Computed values

Calculations on a silicon self-interstitial in 4H-SiC [P6_3mc] (4H polytype, charge -1, spin 1/2, about C1 symmetry, nucleus: C with 4 Si at 1.87 to 1.92 Å, 2.66 Å from the atom with the most spin) with HSE06 (remark: this charge is never the stable one) yield a ¹³C hyperfine A-tensor eigenvalue closest to zero of 25.9 MHz, a ¹³C hyperfine tensor eigenvalue with the second-largest absolute value of 26.4 MHz, a largest-magnitude principal value of the ¹³C hyperfine tensor of 36.7 MHz and a core contribution to A_iso(¹³C) of -2.68 MHz.